[HSE06 hybrid DFT] Co5InRhNi in Pm, #6 (remark: doubtful: it includes the strain energy of another functional's geometry): heat of formation = -0.08 eV per atom
[vdW-DF-cx] IrSbTe(001) surface in P213, #198, t_film = 9.6 Å: ionisation energy = 4.87 eV
[HSE06 hybrid DFT] Ba3Zn4Ge2 in C2/m, #12: electronic density of states near the Fermi level (within about 0.2 eV) = 0.477 states/eV per atom
[PBEsol+DMFT] IrCo2Ni2Al5 in P4mm, #99, neutral vacancy on the nickel sublattice (VNi) (next to 8 Al, 2 Co and 4 Ni), 40-site supercell: highest long-lived on-site d-electron moment in the paramagnetic (PM) phase = 0.332 μB, largest instantaneous d-electron local moment = 1.345 μB